First-principles data

Calculations on CaFeNiSi$_2$ [I$\bar{4}$m2, no. 119] (ε$_{biax}$ = -2% in the (001) plane) with HSE yield a calculated band gap E$_g$ of 0.00 eV.
Calculations on ordered Ge$_{1.5}$Si$_{1.5}$C [Pmm2, no. 25] with TASK yield a calculated band gap E$_g$ of 0.26 eV.